Calculated properties

| Compound | System | Method | Remark | in-plane IR intensity per cell (x + y) [km/mol] |
|---|---|---|---|---|
| low-cristobalite SiO2(101) (single-silanol coverage: 4.9 nm⁻²) | band of the O-H stretch of OH bonded to Hf and Zn (one mode per cell) at the reacting site after the step Hf-O-H* + ZnEt2 → Hf-O-ZnEt* + C2H6 (earlier: HfCl4 binds at O-H and loses Cl as HCl, then H2O replaces the grafted group's Cl with OH, releasing HCl (three times)), A_cell = 1.6 nm² | GGA-PBEsol | not checked against measurements; another conformer than in r2SCAN+rVV10; the product may have lower forms; rough, from few k-points | 52 |